First-principles data

compound	case	functional	distance between the central Ge and the leaving O [Å]	magnitude of the imaginary vibrational frequency [cm-1]	internuclear distance of the nascent Ge–O bond [Å]	attack angle relative to the bond to the leaving group [deg]
transition state 1 of the Ge(OH)3-OGe(OH)3 + OH⁻ reaction in water (Ge–O scission, cluster model of GeO2)	1 further explicit water, etchant at 1 mol/L, associative path; at this point: Ge-O forms and H transfer	B3LYP-D4/C-PCM	1.810	687	2.098	87